Task: estimate the r²SCAN result for a (1 0 1)-oriented surface of orthorhombic Ca₅Pd₂₄Ag₃ in Cmm2.
Answer: γ_surf 1.40 J/m²

Task: estimate the r²SCAN result for a (11-20)-oriented surface of trigonal BiGeBO₅ in P3₁.
Answer: γ_surf 0.58 J/m²

Task: estimate the r²SCAN result for the (010) surface of VSbO4 in C2/c (remark: perhaps lowered by a distortion).
Answer: γ_surf 0.16 J/m²

Task: estimate the r²SCAN result for a (31-42)-oriented surface of rhombohedral Fe₃Al₁₃ in R3c (NM calculation).
Answer: γ_surf 1.51 J/m²

Task: estimate the r²SCAN result for the (10-11) surface of Ta4PtC3 in P63/mmc.
Answer: γ_surf 2.45 J/m²

Q: What does r²SCAN give for the (001) surface of NbGaAl in Imm2?
A: The γ_surf is 1.18 J/m².

Task: estimate the r²SCAN result for a (1 0 0)-oriented surface of tetragonal ScSF in P4₂/mmc.
Answer: γ_surf 0.81 J/m²

Q: What does r²SCAN give for a (1 0 0)-oriented surface of monoclinic EuAg₃MgIr₃(SO₄)₈ in C2/m?
A: The γ_surf is 0.51 J/m².

Q: What does PBEsol give for the (10-10) surface of LiCu3 in P63/mmc?
A: The γ_surf is 1.39 J/m².

Task: estimate the r²SCAN result for the (10-10) surface of Tl2(CN2)3 in R-3c.
Answer: γ_surf 0.40 J/m²

Q: What does optB86b-vdW give for a (0001)-oriented surface of rhombohedral Bi₂Ge₃Te₆ in R3m?
A: The γ_surf is 0.21 J/m².

Q: What does r²SCAN give for a (1 1 3)-oriented surface of tetragonal TiNi₁₅Si₄ in P4/mmm (NM calculation)?
A: The γ_surf is 2.39 J/m².

Q: What does r²SCAN give for a (1 0 0)-oriented surface of tetragonal Pt₈Ge in I4/mmm?
A: The γ_surf is 1.68 J/m².

Task: estimate the r2SCAN+rVV10 result for a (1 0 0)-oriented surface of cubic Na₂LiSb in F-43m.
Answer: γ_surf 0.58 J/m²

Task: estimate the r²SCAN result for a (0 1 0)-oriented surface of double perovskite Sr₂CdWO₆ in P2₁/c.
Answer: γ_surf 1.02 J/m²

Q: What does r²SCAN give for the (111) surface of Nd2Ge2O7 in Fd-3m (remark: may be polar)?
A: The γ_surf is 1.40 J/m².

Q: What does r2SCAN+U+rVV10 give for a (1 1 2)-oriented surface of tetragonal Cu(NO₃)₂ in P4₁2₁2?
A: The γ_surf is 0.13 J/m².

Q: What does r²SCAN give for a (0 1 1)-oriented surface of orthorhombic Ni₄GeSi in Pmn2₁ (NM calculation)?
A: The γ_surf is 1.77 J/m².

Q: What does r²SCAN give for a (1 1 0)-oriented surface of FeSi-type OsSi?
A: The γ_surf is 2.41 J/m².

Q: What does r2SCAN+rVV10 give for a (1 0 1)-oriented surface of orthorhombic LaInSeS₂ in Pnma?
A: The γ_surf is 0.70 J/m².

Task: estimate the r²SCAN result for a (1 1 1)-oriented surface of monoclinic Zn₃Ge₅Re₄O₆N₁₀ in Cm (remark: may be polar).
Answer: γ_surf 1.76 J/m²

Q: What does r²SCAN give for a (1 1 -1)-oriented surface of monoclinic Pd₂GaGe in P2₁/m?
A: The γ_surf is 1.23 J/m².

Task: estimate the r2SCAN+rVV10 result for a (2 1 1)-oriented surface of tetragonal KLi₂SbTe₄ in I-42m (remark: perhaps lowered by a distortion).
Answer: γ_surf 0.35 J/m²

Task: estimate the r²SCAN result for a (0 0 1)-oriented surface of tetragonal Ba₄Sn₃O₁₀ in I4/mmm.
Answer: γ_surf 0.53 J/m²